Calculated properties

Task: estimate the HSE result for a neutral missing Cd atom (v_Cd) (next to 1 Se and 3 Te) in Hg2Cd4Se3Te3 (#6) (vs. pure elements, 24 atoms/cell) (remark: doubtful: it includes the strain energy of another functional's geometry).
Answer: formation energy 3.2 eV

Task: estimate the PET-OMat-S (machine-learned potential) result for neutral C in an interstitial position (C_i) in Al2Pd2Ti3 (#166) (vs. pure elements, 28 atoms/cell).
Answer: formation energy 0.4 eV